{"compound": "one aluminum atom on an unsupported, defect-free monolayer of 1T-HfS₂", "method": "HSE06+rVV10 on r²SCAN+rVV10 geometries", "remark": "the same calculation in r2SCAN+rVV10 missed its lab check; may not be converged", "energy at the penetration transition state, referenced to the free atom [eV]": 1.21}